Calculated properties

With HSE, we obtain for HfMoSi in Fmmm a volume of 16.1 Å³/atom. With r²SCAN, we obtain for CaMg3H4N4 in P2 a calculated band gap of 2.73 eV. Calculations on Ba2SrNSb in P4/mmm, #123 with GGA-PBEsol yield a bulk modulus of 44 GPa. With SCAN, we obtain for Ca2AlBiO6 in I4/m, #87 (remark: doubtful) a hole mass (harmonic mean over directions) of 1.708 m_e. With GGA-PBEsol, we obtain for Pb3HgSn2Te6 in Amm2 (remark: without LO-TO splitting) a highest zone-center phonon frequency of 107 cm-1. With GGA-PBEsol, we obtain for IrCo2Al3 in Cmmm, #65 a bulk modulus of 210 GPa. Calculations on MgBeSi2P4 in I-4, #82 with r²SCAN yield a hole mass (harmonic mean over directions) of 0.401 m_e. Calculations on MgTiRuIr in F-43m, #216 (-2% (111) biaxial strain) with GGA-PBEsol yield a lowest optical phonon at the zone centre (negative if imaginary) of 164.4 cm⁻¹.